formula & space group & method & result \\
\hline
MgMnP$_{2}$O$_{7}$ & #2 & r²SCAN+U & nearest neighbours (P–O) 1.51 Å; nearest neighbours (Mg–O) 2.04 Å; nearest neighbours (Mn–O) 2.11 Å \\
TiMn4Co10Ga5 & R-3m & DFT-r2SCAN & nearest neighbours (Mn–Co) 2.42 Å; nearest neighbours (Co–Ga) 2.44 Å; nearest neighbours (Ti–Co) 2.48 Å \\
tantalum(IV) selenide & #12 & r²SCAN+rVV10 & nearest neighbours (Ta–Se) 2.60 Å \\
Sr$_{4}$GaGe$_{3}$ & #25 & DFT-r2SCAN & nearest neighbours (Ga–Ge) 2.63 Å; nearest neighbours (Ge–Ge) 2.64 Å; nearest neighbours (Sr–Ge) 3.29 Å; nearest neighbours (Sr–Ga) 3.31 Å \\
CsKIrF$_{6}$ & #149 & DFT-r2SCAN & nearest neighbours (Ir–F) 1.95 Å; nearest neighbours (K–F) 2.62 Å; nearest neighbours (Cs–F) 3.01 Å \\
La3AgFe4O12 & Pm & r²SCAN+U & nearest neighbours (Fe–O) 1.92 Å; nearest neighbours (Ag–O) 2.41 Å; nearest neighbours (La–O) 2.43 Å \\
half-Heusler MgNiSb & - & DFT-r2SCAN & nearest neighbours (Mg–Ni) 2.61 Å; nearest neighbours (Ni–Sb) 2.61 Å \\
NaLi2RuH5 & Immm & DFT-r2SCAN & nearest neighbours (Ru–H) 1.71 Å; nearest neighbours (Li–H) 1.98 Å; nearest neighbours (Na–H) 2.52 Å \\
LiWSb$_{2}$O$_{8}$ & #65 & r²SCAN+U & nearest neighbours (W–O) 1.94 Å; nearest neighbours (Sb–O) 1.96 Å; nearest neighbours (Li–O) 2.06 Å \\
YTi$_{2}$Si$_{4}$ & #71 & DFT-r2SCAN & nearest neighbours (Si–Si) 2.36 Å; nearest neighbours (Ti–Si) 2.52 Å; nearest neighbours (Y–Si) 2.92 Å \\
Ba2MgPt3Sn4 & P-4m2 & DFT-r2SCAN & nearest neighbours (Pt–Sn) 2.71 Å; nearest neighbours (Mg–Sn) 2.82 Å; nearest neighbours (Ba–Sn) 3.58 Å \\
Pr4N2Te3 & Pnma & r²SCAN+rVV10 & nearest neighbours (Pr–N) 2.32 Å; nearest neighbours (Pr–Te) 3.12 Å \\